Simulation summary

compound; symmetry; case; theory; remark; isotropic hyperfine parameter a(⁶⁹Ga) [MHz]; dipolar hyperfine coupling T(⁶⁹Ga) (A∥ = A_iso + 2T) [MHz]
monoclinic Ga₂O₃; -; H in an interstitial position complexed with a Li dopant on a Ga site (Hᵢ–Li(Ga)), charge 0, spin 1/2, on the Ga site with 4 O at a mean 1.84 Å, about C1 symmetry, nucleus: Ga with 6 O at 1.92 to 2.08 Å, 2.0 Å from the atom with the most spin; DD-PBE0 on HSE06 geometries; the isotropic part lacks core polarization; -56.4; -0.39
hexagonal GaN; -; Cd dopant on a Ga site complexed with an As dopant on a N site (Cd(Ga)–As(N)), charge 0, spin 1/2, about Cs symmetry, nucleus: Ga with 3 N at 1.92 to 1.94 Å and 1 As at 2.28 Å, 2.28 Å from the atom with the most spin; HSE06 hybrid DFT; the isotropic part lacks core polarization; -46.0; 2.40
InGaZnO₄; P2/m, monoclinic; Zn vacancy complexed with a W dopant on an In site (V(Zn)–W(In)), Ga and Zn ordered in rows, charge 0, spin 1/2, on the In site with 6 O at a mean 2.19 Å, about C1 symmetry, nucleus: Ga with 5 O at 1.86 to 2.04 Å, 3.15 Å from the atom with the most spin; r2SCAN on HSE06 geometries; "sensitive to the k-mesh; the isotropic part lacks core polarization; in a test radical the isotropic part was over 25% off the all-electron value"; 202; 2.35
zincblende GaAs; -; Te dopant on an As site complexed with a Ga-on-As antisite (Te(As)–Ga(As)), charge 0, spin 1/2, about Cs symmetry, nucleus: Ga with 4 Ga at 2.38 to 2.56 Å, part of the defect and with the most spin; HSE06 hybrid DFT; the isotropic part lacks core polarization; -50.5; 76.1
4H-SiC; -; Ga dopant on a Si site complexed with a B dopant on a Si site (Ga(Si)–B(Si)), 4H polytype, charge -1, spin 1/2, on the hexagonal site of Si and the hexagonal site of Si, about C1 symmetry, nucleus: Ga with 4 C at 1.98 to 2.15 Å, part of the defect, 2.15 Å from the atom with the most spin; HSE06 hybrid DFT; the isotropic part lacks core polarization; -129; 41.4
zinc-blende GaP; F-43m; vacancy of Ga next to interstitial H, charge 0, spin 1, about C3v symmetry, nucleus: Ga with 4 P at 2.34 to 2.37 Å, 2.34 Å from the atom with the most spin, mean of 3 alike; r2SCAN on HSE06 geometries; "the isotropic part lacks core polarization; in a test radical the isotropic part was over 25% off the all-electron value"; -22.2; -0.73
rutile TiO2; P42/mnm; Al on Ti's site next to Ga on Ti's site, charge -1, spin 1/2, about C1 symmetry, nucleus: Ga with 6 O at 1.94 to 2.06 Å, part of the defect, 2.06 Å from the atom with the most spin; HSE06 hybrid DFT; "this charge is never the stable one; the isotropic part lacks core polarization"; -51.3; -0.86